formula; space group; case; theory; remark; result
amorphous Nb2O5; -; reaction Nb-O + CH3OH → Nb-OCH3 + H-O of one molecule with one Nb-O bond, at one 2.05 Å bond picked for a low transition state, with the attacked Nb bonded to 6 O, and the leaving O to 2 Nb at an angle of 135° to the bond; PBE0-D3(BJ) on r2SCAN+rVV10 geometries; a learned potential made the glass; "computed E_LUMO − E_HOMO at Γ for the starting cell without the molecule 4.87 eV; computed band gap Eg of the simulation cell (Γ point, pre-reactive complex) 4.87 eV"
monoclinic ZrO2; P21/c; Cl on O's site next to interstitial F, charge -1, spin 1/2, on the O site with 3 Zr at a mean 2.09 Å, about C1 symmetry, nucleus: Zr with 7 O at 2.05 to 2.28 Å, 5.63 Å from the atom with the most spin; HSE; "hardly checked against measurements for such a metal; the orbital term is left out, and may be large; the isotropic part lacks core polarization"; ⁹¹Zr dipolar hyperfine term T (A∥ = a_iso + 2T) 0.21 MHz
P-doped amorphous SiO2 (PSG) with eight Si atoms for every P atom (simulation cell Si32P4O74); -; reaction P-O + H2S → P-SH + H-O of one molecule with one P-O bond, site selected as typical, P–O distance 1.58 Å, first shell of 4 O for the attacked P and 2 P for the leaving O, P–O–P = 132°; r2SCAN+rVV10; "this method missed its lab check on reaction energies; the glass is a bond-switching model"; "reaction free energy (25 °C, 1 bar of each gas) 1.93 eV; reaction free energy (400 °C, 1 bar of each gas) 2.59 eV; reaction free energy (900 °C, 1 bar of each gas) 3.43 eV"
GaN; -; vacancy-Fe pair (V_Ga–Fe_Ga), most stable geometry for each charge state; HSE; "the spin is unsure; not checked against measurements"; "relaxation volume at charge +1, Fermi level at the top of the valence band 6.9 Å³; relaxation volume at charge +1, Fermi level at the bottom of the conduction band 13.0 Å³; change in formation energy per unit tensile biaxial strain in the (001) plane for charge state +1 with the Fermi level at the valence band maximum -156 meV/%; lowest slope of formation energy vs. tensile strain among defect orientations, uniaxial stress along [100], charge +1, Fermi level at the valence band maximum -56 meV/%; upper limit over orientations of the formation energy vs. tensile strain slope, uniaxial stress along [100], charge +1, Fermi energy at the valence band edge -47 meV/%"
amorphous ternary oxide containing indium and gallium in a mole ratio of 3 to 1; -; Ga atom (bonded to 4 O at 1.84 to 1.88 Å), melt-quench model no. 6, without defects; HSE06 on r2SCAN geometries; "such values missed their lab check; a learned potential made the glass"; ⁷¹Ga C_Q -14.5 MHz
reaction Mo(Cp)* → Mo* + (Cp)* on Si-terminated Mo5Si3(110); -; -; optB88-vdW//rev-vdW-DF2; this method puts whole depositions too far uphill; surface reaction energy ΔE, each adsorbate in its own cell 2.57 eV
hydroxylated monoclinic HfO2(-111), with 2.3 terminal OH, 2.3 bridging OH and 2.3 H2O per nm²; -; Cl atom (bonded to Mo) of intact adsorbed MoO2Cl2, coverage 0.76 per nm²; PBEsol ΔSCF on r2SCAN+rVV10 geometries; "its lab check passed, but had no case like this; a bond of the surface opens"; Cl 2p3/2 core ionization energy (relative to the vacuum level of the surface with no adsorbate, calibrated using one experimental peak) 203.77 eV
aqueous conversion of [Y(H3SiO4)(OH)(H2O)6]⁺ (square antiprismatic, singlet, ligand bound by 1 O, protonated at O ×3) to [Y(H3SiO4)(OH)(H2O)5]⁺ (capped trigonal prismatic, singlet, ligand bound by 1 O, protonated at O ×3); -; "balanced by liquid water; ligand, in any protonation state: silicate"; ωB97M-V/SMD//B3LYP-D4 with no outer waters; not checked against measurements; standard Gibbs free energy change at 25 °C 1.1 kJ mol⁻¹
atomic Cl adsorbed on Co/Si-terminated CoSi(100) precovered with 2.6 acac per nm²; -; 1.56 nm² cell, acac: acetylacetonate; RPBE//rev-vdW-DF2; "the same calculation in rev-vdW-DF2 missed its lab check on clean surfaces; the clean surface's cell may differ in width"; E_ads − E_ads(clean surface), positive if weaker 0.35 eV
In-Ga-Zn oxide (amorphous, 1:3:2 metal atomic ratio); -; "Zn atom (bonded to 5 O; 2.82 Å from the defect) at an O vacancy holding one H (charge -1; as H on metal; the missing O was bonded to 2 Ga and 1 Zn; nearest metals Ga at 1.5 Å, Ga at 1.6 Å, Zn at 2.0 Å, Ga at 3.5 Å and Zn at 3.5 Å)"; LAK on r2SCAN geometries; "such values missed their lab check; a learned potential made the glass; metals trap two of the electrons, and in HSE06 such forms are almost never as stable as charge +1"; electric quadrupole interaction constant C_Q(⁶⁷Zn) -24.9 MHz
O interstitial near the amorphous Al2O3/amorphous SiO2 interface; -; depth 0.5 Å in amorphous Al2O3 measured from interface 2, bonds to 1 O and 1 Si in the +1 charge state and to 1 Al and 1 Si in the -2 state; HSE; "one site in one model; not converged with the cell's size; this method missed its lab check; includes rebonding"; "vertical CTL (+1 → 0) referenced to the VBM of a-Al2O3 3.56 eV; lattice relaxation energy following the vertical +1 → 0 transition 2.47 eV; 1D configuration coordinate offset ΔQ, charge states +1/0 23.7 amu^½ Å"
Au; Fm-3m; unsupported (111) film with a thickness of 1.19 nm, made, slab of 5 atomic layers, ordered H adlayer (6.8 atoms/nm²) on the top surface; RPBE on rescaled r2SCAN geometries; this method missed its lab check on elements' work functions; average work function of the top and bottom surfaces 4.92 eV